Computed values

Crystal & Symmetry & Case & Method & Density of electronic states g(E) within roughly 0.4 eV on either side of the Fermi level [states/eV per atom] \\
\hline
In$_{3}$Ga intermetallic & No. 69 & - & DFT-PBEsol & 0.410 \\
A15 Mo$_{3}$Ge & - & Y dopant on a Mo site, 1-in-24 replacement & DFT-r2SCAN & 0.478 \\